Simulation summary

Task: estimate the rVV10 result for a nanosheet of Zr2NbSe6 (zirconium niobium selenide) (C2/m) (1 monolayer).
Answer: E_f -1.00 eV per atom

Q: What does rev-vdW-DF2 give for La4GaSb (lanthanum gallium antimonide) (C2/c) (remark: doubtful: it includes the strain energy of another functional's geometry)?
A: The E_f is -0.62 eV per atom.